Calculated properties

## alpha-alumina (space group R-3c), C_O–C_O, charge 0, spin 1, about C1 symmetry, nucleus: Al with 5 O at 1.87 to 2.02 Å and 1 C at 1.97 Å, 2.78 Å from the atom with the most spin
HSE results
quadrupole coupling eQVzz/h of ²⁷Al: -7.91 MHz
field-gradient asymmetry η: 0.51
net spin on the atom (in its Voronoi cell): 0.066 electrons
net s spin on the atom (in its PAW sphere): 0.020 electrons
net p spin on the atom (in its PAW sphere): 0.024 electrons
net d spin on the atom (in its PAW sphere): 0.011 electrons

## AlN (aluminum nitride), N_i–N_i, charge +1, spin 1/2, about C1 symmetry, nucleus: Al with 4 N at 1.85 to 1.88 Å, 2.91 Å from the atom with the most spin
DD-PBE0 on HSE06 geometries results
quadrupole coupling eQVzz/h of ²⁷Al: -4.27 MHz
net spin on the atom (in its Voronoi cell): 0.009 electrons